According to DFT-PBEsol, Cu4TiTe4 (space group I-42m) has a formation energy from the elements of -0.26 eV/atom.
According to MACE-MPA-0+D3(BJ) (machine-learned potential), silver thioaluminate (space group P-4m2) has a lowest zone-center optical phonon frequency (negative if imaginary) of 57.53 cm^-1.
At the DFT-r2SCAN level, Y5InN6 (space group P2/m) ((010) in-plane biaxial strain of +2.4%) shows a calculated direct gap Eg,dir of 0.986 eV.
According to HISS, TiWCoCu (space group Pmmm) (+1% uniaxial strain along [001]) has a lowest zone-center optical phonon frequency (negative if imaginary) of 119.1 cm^-1.
According to LAK, TiTaCN (space group P31m) has a formation energy from the elements of -0.76 eV/atom.
At the DFT-PBEsol level, Cs2PdS2 (space group Immm) (remark: without LO-TO splitting) shows a highest phonon wavenumber at q = 0 (without LO–TO splitting) of 316 cm^-1.
At the SG4 level, SrTaN2 (space group R-3m) (cell parameters taken from CaTaN2) shows a resistivity–mean free path product in the basal plane of 10.05 10⁻¹⁶ Ω m² and a ρλ along the c-axis of 13.21 10⁻¹⁶ Ω m².
At the DFT-HSE06 level, Pt4Ag (space group I4/m) shows a calculated band gap of 0.00 eV.
According to rev-vdW-DF2, Sr2CaPbS4 (space group P2/m) (remark: doubtful: it includes the strain energy of another functional's geometry) has a formation energy from the elements of -1.91 eV/atom.
According to DFT-PBEsol, Cs2AuAs (space group Cmcm) has a reciprocal of the direction-averaged inverse hole effective mass of 0.806 m₀, a Voigt–Reuss–Hill shear modulus of 6.06 GPa, a modulus of elasticity (Hill average) of 16.31 GPa, a Poisson's ratio (Voigt–Reuss–Hill average) of 0.346 and a longitudinal sound speed in the polycrystalline material of 2.009 km/s.
At the SevenNet-0 (machine-learned potential) level, ordered Ba2Mg0.5Zn0.5 (space group P4/mmm) shows a lowest zone-center optical phonon frequency (negative if imaginary) of 16.70 cm^-1.
At the DFT-HSE06 level, lead niobate (space group C2/m) ((001) in-plane biaxial strain of -3%) shows a longest Pb–X distance (X = first-shell neighbor) of 2.553 Å and a (001) out-of-plane strain of 2.980 %.
According to DFT-r2SCAN, Ti3FeRh2 (space group P4/mmm) has a V/N of 14.1 Å3/atom.
According to rSCAN, Ba2HfPdO6 (space group Fm-3m) (remark: doubtful) has a reciprocal of the direction-averaged inverse hole effective mass of 2.675 m₀.
At the PET-OMat-S+D3(BJ) (machine-learned potential) level, HgZn5S3Se3 (space group P3m1) shows a lowest zone-center optical phonon frequency (negative if imaginary) of 25.42 cm^-1.
At the DFT-PBEsol level, Ba3Pb2SnS6 (space group C2) (remark: without LO-TO splitting) shows a highest phonon wavenumber at q = 0 (without LO–TO splitting) of 240 cm^-1.